Simulation summary

Sn$_{3}$Si$_{2}$GeN$_{8}$ (space group No. 8)
functional: r2SCAN+D3(BJ)
electron effective mass: 0.26 m₀

CH$_{3}$Br (space group No. 14)
functional: rVV10
remark: doubtful
electron effective mass: 1.40 m₀

ZnAlPSe (space group No. 160)
functional: r2SCAN+SOC
electron effective mass: 0.36 m₀

KSrSb (space group No. 194)
functional: r²SCAN
electron effective mass: 0.33 m₀